| compound | system | theory | remark | standard Gibbs energy change at 25 °C [kJ/mol] |
|---|---|---|---|---|
| aqueous conversion of [Ce(H2PO4)2(H2O)7]²⁺ (tricapped trigonal prismatic, singlet, ligand bound by 2 phosphoryl O, protonated at phosphoryl O ×4) to [Ce(H2PO4)2(H2O)6]²⁺ (square antiprismatic, singlet, ligand bound by 2 phosphoryl O, protonated at phosphoryl O ×4) | balanced by liquid water; ligand, in any protonation state: phosphate | PBE0-D3(BJ)/SMD//B3LYP-D4 with no outer waters | not checked against measurements | -13.6 |